Calculated properties

Q: What does transition-state theory on HSE06-D3(BJ)//r2SCAN+rVV10 give for the etch step (*O)SiF3 + Cl2(g) → *OCl + SiClF3(g) (Cl2 breaking the last Si-O back bond; once the site has reacted with 1 HF) on amorphous SiO2 with 4.1 F per nm² (at a site where one Si atom starts bonded to F at 1.56, F at 1.56, F at 1.57, O at 1.60 Å, 1.45 nm² cell) (remark: r2SCAN+rVV10 missed its lab check on barriers; a lower path may exist; one patch of a glass that a learned potential made; one site of one small amorphous model; the surface is metastable, as it has a lower form)?
A: The log10 of the pseudo-first-order rate constant in s⁻¹ per free site, from the gas at 1 Torr and 25 °C is -53.9, the log10 of the pseudo-first-order rate constant in s⁻¹ per free site, from the gas at 1 Torr and 250 °C is -29.8, the log10 of the pseudo-first-order rate constant in s⁻¹ per free site, from the gas at 1 Torr and 600 °C is -16.9, the log10(k/s⁻¹) from the adsorbed state at 25 °C is -47.3 and the log10(k/s⁻¹) from the adsorbed state at 250 °C is -22.1.